Within vdW-DF2, Pt(MeCp)Me3 adsorbed on bare NiSi(010), in the setting Pnma, whose b is the shortest axis (adsorbed without dissociation, 0.89/nm²) (remark: partly dissociated, with a bond stretched by over 18%; the thin slab distorts; the surface is metastable, as it has a lower form; at best metastable, as a reacted form is lower in r2SCAN+rVV10) is found to have a shortest bond from adsorbate Pt to surface Si of 2.59 Å.
Pt(acac)2 adsorbed on Si-terminated PtSi(011) (axes b < a < c) (acac: acetylacetonate) was studied in rev-vdW-DF2, where its shortest bond from adsorbate Pt to surface Si equals 2.31 Å, its shortest bond from adsorbate Pt to surface Pt equals 2.80 Å, its shortest bond from adsorbate O to surface Si equals 1.78 Å, its longest C-C bond length within the adsorbate equals 1.51 Å, its longest Pt-O bond length within the adsorbate equals 2.32 Å and its longest C-O bond length within the adsorbate equals 1.39 Å.
Within r²SCAN+rVV10, Pt(MeCp)Me3 adsorbed on bare Si(100), with buckled dimers (p(2×2)) (adsorbed without dissociation, 0.85/nm²) (remark: partly dissociated, with a bond stretched by over 18%; at best metastable, as a reacted form is lower in r2SCAN+rVV10) is found to have a shortest bond from adsorbate Pt to surface Si of 2.45 Å, a shortest bond from adsorbate C to surface Si of 1.94 Å, a largest change in Pt-C bond length on adsorption of 2.258 Å, a largest change in C-C bond length on adsorption of 0.083 Å and a largest change in C-H bond length on adsorption of 0.031 Å.